Computed values

crystal, theory, remark, "E_ads (vs. isolated atom, negative = bound) [eV]"
"a single Ru adatom on Ru(0001), with a full layer of H in fcc hollows", r2SCAN+rVV10, "this method missed its lab check on metal adatoms; the adatom is metastable, as it's lower once it enters or rearranges the surface; functionals disagree on its spin", -3.891